- umangite (Cu3Se2), (100) facet, film 9.4 angstroms in thickness: vdW-DF-C09 DOS near E_F (about ±0.2 eV) 0.681 states/eV per atom
- ScTi3N4 (Pm-3m), neutral vacant N site (Va_N) (next to 2 Sc and 4 Ti), cell size N_atoms = 32: PBE average displacement of first-nearest-neighbor atoms away from the defect site 0.085 angstrom, maximum host-atom displacement 0.123 angstrom
- MgZnO2 (11-20) (R-3m), film 6.0 angstroms in thickness: r2SCAN electron affinity 3.65 eV
- HfTi2N2O (110) (I4mm), film 8.6 angstroms in thickness: SevenNet-0 (machine-learned potential) specific surface energy 1.17 J m⁻²
- LaTaN2O (Fmmm), C substituting for N (6-fold site), 6.25% C: PBEsol (remark: doubtful: the moment doesn't fit the electron count, so bands are partly filled on this k-mesh) total spin moment per cell 0.778 μ_B, largest local spin magnetic moment μ_spin 0.169 μ_B
- arsenopyrite (FeAsS), (010) facet, film 11.2 angstroms in thickness: r²SCAN+rVV10 (remark: doubtful) ionisation energy 4.95 eV
- Hf3ZrSe8 (C2/m): HSE06@PBE theoretical energy gap 1.21 eV
- GaAl6P7 (Cm), neutral vacant P site (Va_P) (site 3 of 7), 42-site supercell, all Δμ = 0 relative to the elemental phases: PBEsol E_form 3.88 eV
- Zr3Si3N8 (C2): PET-OMat-S+D3(BJ) (machine-learned potential) volume 11.8 Å³/atom
- CdZnS2 (10-10) (P63mc), film 10.4 angstroms in thickness: PBE electron affinity 4.45 eV
- GeSi2N4 (P21/m): RPBE+D3 (remark: doubtful: it includes the strain energy of another functional's geometry) heat of formation -0.68 eV/atom
- delafossite AgRhO2 (11-20) (R-3m), film 6.2 angstroms in thickness: HSE06 theoretical lowest direct band-gap energy E_dir 1.519 eV
- GeHfSiN4 (P21/m): PET-MAD-S 1.6+D3(BJ) (machine-learned potential) (remark: doubtful: the cell and its end members may not have kept one structure) ΔH_mix relative to GeSi2N4 (P21/m) and GeHf2N4 (P21/m) 57.05 meV per atom
- InGa3Te4 (P3m1), Cl on the Te site (Cl_Te) (site 2 of 4), with 25% chlorine: PBE+D3(BJ) cell parameter a 4.191 angstrom, unit-cell edge length c 16.32 angstrom, doped-site bond distance d_avg, averaged over the 3 nearest neighbours 2.592 angstrom, relative variation of the volume per atom -0.002 %
- BaSrCu4B4O12 (I422): PBE (remark: not the ground state) density 3.962 g/cm³, mean nearest-neighbour (NN) spacing 1.608 angstrom, cell parameter a 9.151 angstrom, unit-cell edge length c 7.151 angstrom, average distance from Sr to its 8 nearest neighbors 2.695 angstrom, average distance from Ba to its 8 nearest neighbors 2.791 angstrom
- BaSrF4 (11-20) (R-3m), film 8.6 angstroms in thickness: PBE mean nearest-neighbour (NN) spacing 2.509 angstrom, geometric slab thickness excluding atomic radii 6.507 angstrom, min. internuclear distance 2.430 angstrom
- In2Al3Sb5 (Cm), neutral In vacancy (site 1 of 2), 30-atom cell: PBE (remark: doubtful: the moment doesn't fit the electron count, so bands are partly filled on this k-mesh) total spin moment per cell 0.772 μ_B, largest local spin magnetic moment μ_spin 0.093 μ_B
- LaIrSi3 (I4mm), neutral Ir-on-Si antisite (5-fold site), 25-atom cell: r2SCAN DOS near E_F (about ±0.4 eV) 0.325 states/eV per atom
- W2Mo2Se3STe4, isolated sheet: PBE (remark: doubtful) electron affinity 4.20 eV
- Ba3CaF4Cl4 (I4mm): WC (remark: doubtful) direction-averaged hole mass m_h (harmonic mean) 1.481 m_e
- Mg2ZnSi2GeP6 (Cm): SevenNet-l3i5 (machine-learned potential) shear modulus (VRH average) 17.97 GPa, VRH Young's modulus 48.82 GPa, highest Γ-point phonon frequency of the simulation cell 464.6 cm⁻¹, ΔH_mix relative to Mg3Si2GeP6 (P31m) and Zn3Si2GeP6 (P31m) -0.687 meV per atom, Poisson's ratio (Hill) 0.358, longitudinal sound velocity v_l (polycrystalline) 5.432 km s⁻¹
- Ta2PdS6 (C2/m): PBE+D3(BJ) avg. interlayer spacing 5.690 angstrom
- SnGe2STe2 (010) (Cm), film 6.3 angstroms in thickness: PBE electron affinity 4.20 eV
- La2Ti2O7 (Cmc21), Sc substituting for Ti (site 2 of 2), 1 in 8: r2SCAN cell parameter a 3.937 angstrom, length of lattice vector b 25.59 angstrom, unit-cell edge length c 5.573 angstrom, doped-site bond distance d_avg, averaged over the 5 nearest neighbours 2.058 angstrom, relative variation of the volume per atom 0.600 %
- IrTe2 (C2/m): PBE min. internuclear distance 2.630 angstrom
- GeSb2Se2Te2 (Cm), isolated sheet, layer number N = 1: HSE06 (remark: doubtful) ionisation energy 6.19 eV
- MoSiC2 (P-4m2): PBE DOS near E_F (about ±0.4 eV) 0.644 states/eV per atom
- Cs2SnClI5 (I4mm): r²SCANh theoretical energy gap 1.02 eV
- GaAlAsSb (P3m1): MACE-MPA-0 (machine-learned potential) heat of formation -0.27 eV/atom
- CdI2-type GeI2 (P-3m1), isolated sheet, layer count 4: PBE electron affinity 3.78 eV
- InGa2AlAs4 (R3m), (11-20) surface, 8.3 Å film: PBE electron affinity 3.90 eV
- WZrS3Te, isolated sheet: PBE DOS near E_F (about ±0.4 eV) 0.546 states/eV per atom